Computed values

| Crystal | Symmetry | Theory | Volume [Å³/atom] |
|---|---|---|---|
| Ti2NbC2N | I4mm, #107 | PET-OMat-S (machine-learned potential) | 10 |
| Ni6Zn8Ga | R-3, #148 | DFT (r2SCAN) | 13 |